Calculated properties

Ti3Mo5 (Cmmm) by r2SCAN => intrinsic resistivity at 300 K 26 μΩ cm
TiVW2N4 (Amm2) by r2SCAN => intrinsic resistivity at 300 K 23 μΩ cm
AgSn2 (I4/mcm) by PBEsol => intrinsic resistivity at 300 K 18 μΩ cm
RuB (Immm) by r2SCAN => intrinsic resistivity at 300 K 7 μΩ cm
L12 PdCu3 (Pm-3m) by r2SCAN => intrinsic resistivity at 300 K 3 μΩ cm
Ta2Mo (P4/mmm) by PBEsol => intrinsic resistivity at 300 K 11 μΩ cm
AlAgCu2 (P2/m), keeping the NiAgCu2 lattice by r2SCAN => intrinsic resistivity at 300 K 5 μΩ cm
Nb4C2SiSn (P-6m2) by r2SCAN => intrinsic resistivity at 300 K 36 μΩ cm
Hf4Mo (R-3m) by r2SCAN => intrinsic resistivity at 300 K 38 μΩ cm
Ta3Mo3Ge2Si (P-62m) by r2SCAN => intrinsic resistivity at 300 K 57 μΩ cm
Ti4In3 (P6/mmm) by r2SCAN => intrinsic resistivity at 300 K 26 μΩ cm
Cu3Au-type TiIr3 by r2SCAN => intrinsic resistivity at 300 K 13 μΩ cm
Ti2AlC (R-3m) by PBEsol => intrinsic resistivity at 300 K 16 μΩ cm; vs expt.: Ti2AlC (P63/mmc): resistivity = 22.6 μΩ cm (298 K, electrical conductivity)
Sc2SeP (R-3m) by r2SCAN => intrinsic resistivity at 300 K 18 μΩ cm
Ca4Au (Pm-3m), keeping the Ca4Ni lattice by PBEsol => intrinsic resistivity at 300 K 20 μΩ cm
VW (R-3m), SL with (m, n) = (4, 4) by PBEsol => intrinsic resistivity at 300 K 9 μΩ cm
Ta4InC2P (P-6m2) by PBEsol => intrinsic resistivity at 300 K 23 μΩ cm
ordered Sr0.5Ca1.5Zn (P4mm) by r2SCAN => intrinsic resistivity at 300 K 22 μΩ cm
Pt3Pd (Pm-3m), on the lattice of Pt3Ag by r2SCAN => intrinsic resistivity at 300 K 13 μΩ cm
Y2SbTe (R-3m) by PBEsol => intrinsic resistivity at 300 K 21 μΩ cm
TaNi6Si4 (P-6m2) by PBEsol => intrinsic resistivity at 300 K 41 μΩ cm
RhCu2Zn3 (P4/mmm) by PBEsol => intrinsic resistivity at 300 K 7 μΩ cm
MgScCuSn (F-43m), keeping the MgScPdSn lattice by r2SCAN => intrinsic resistivity at 300 K 35 μΩ cm
SrAl2SiSn (P3m1) by PBEsol => intrinsic resistivity at 300 K 64 μΩ cm